Calculated properties

monoclinic ZrO2 (P21/c), Al on Zr's site next to a vacancy of O, charge 0, spin 1/2, on the O site with 3 Zr at a mean 2.09 Å, about C1 symmetry, nucleus: Zr with 7 O at 2.07 to 2.29 Å, 3.4 Å from the atom with the most spin | r2SCAN on HSE06 geometries (remark: hardly checked against measurements for such a metal; the orbital term is left out, and may be large; the isotropic part lacks core polarization; in a test radical the isotropic part was over 25% off the all-electron value) | Zr-91 spin-dipolar hyperfine constant A_dip (A∥ = A_iso + 2A_dip) 0.46 MHz
ordered Hf0.5Zr0.5O2 (Pc), silicon–tungsten defect pair (Si_{Hf}–W_{Hf}), polar orthorhombic phase, Hf and Zr in alternate (001) planes, charge 0, spin 1, about C1 symmetry, nucleus: Zr with 7 O at 2.06 to 2.26 Å, 3.35 Å from the atom with the most spin | r2SCAN on HSE06 geometries (remark: hardly checked against measurements for such a metal; the isotropic part lacks core polarization; in a test radical the isotropic part was over 25% off the all-electron value) | Zr-91 spin-dipolar hyperfine constant A_dip (A∥ = A_iso + 2A_dip) 0.35 MHz